Calculated properties

cubic Al2Se3O12 [P213, #198] was studied in r²SCAN, where its energy of formation equals -1.4 eV per atom. As measured, Al2Se3O12 (phase not stated) has a formation enthalpy of -2561.7 kJ/mol, or -1.5618 eV/atom (298.15 K, crystallinity not checked, solution calorimetry).
Within HSE, tetragonal TaHfScO6 [P42nm, #102] is found to have a computed least direct gap of 5.23 eV, a density of 7.65 g/cm³ and an energy above competing phases of 25 meV/atom.
A (0001) slab of rhombohedral Mo2Ni5TeO14 [R3, #146] was studied in HSE06, as a correction to r²SCAN+U+rVV10, where its ionisation energy by HSE06 equals 9.08 eV and its electron affinity by HSE06 at the most stable face equals 5.48 eV.
CsSrRu4Ge2As2 [P4/mmm] was studied in r²SCAN, where its energy of formation equals -0.5 eV per atom.